Computed values

We ran r²SCAN+rVV10, against HSE06's band edges on interstitial hydrogen in vacancy-ordered double perovskite Rb2TeCl6 and found that its donor CTL below the CB minimum is 1.32 eV, its acceptor level above the VBM is 2.35 eV and its energy separation between the deepest defect level and the nearest band edge is 1.32 eV.
We ran DFT-PBE on ZrOs [Pm-3m] and found that its magnetic moment per atom is 0.0 μ_B/atom.
We ran DFT (r2SCAN) on CuNbMoS4 [Pm] and found that its E_f is -1.0 eV per atom.
When the titanium tin hydride Ti5Sn3H8 [P4/mmm] is calculated with DFT (r2SCAN), the volume is 11 Å3/atom.
When the (112) surface of LaIr2B2C [I4/mmm] is calculated with DFT (r2SCAN), the workfunction is 4.0 eV.
We ran r²SCAN, averaged at 300 K on the zinc tungsten oxide ZnWO4 [I-4] and found that its average hole effective mass is 15.74 m₀.
When sodium-doped Cu2O with a dopant concentration of 10^18 cm⁻³, grown at 880 °C and anion share 0.4 is calculated with VASP (PBEsol with hybrid band edges), the decimal logarithm of the compensation charge density in cm⁻³ is 19.02.
When the sodium lithium hydride NaLi4H5 [I4/m] is calculated with DFT-PBEsol, the volume is 9 Å3/atom.